Calculated properties

An O atom (neighbours Ga at 1.97 Å (which has 4 O), Zn at 2.03 Å (5 O), In at 2.09 Å (5 O), In at 2.33 Å (4 O); 2.39 Å from the defect) at an O vacancy (charge 0; the missing O was bonded to 1 In, 2 Ga and 1 Zn; nearest metals In at 1.6 Å, Zn at 2.0 Å, Ga at 2.3 Å, Ga at 2.5 Å and Ga at 2.8 Å) in glassy InGaZnO4 was studied in LAK on r2SCAN geometries (remark: such values missed their lab check; a learned potential made the glass; the sign means little, as η is near 1), where its electric quadrupole coupling constant C_Q of the O-17 nucleus equals -1.75 MHz and its η (EFG) equals 0.91.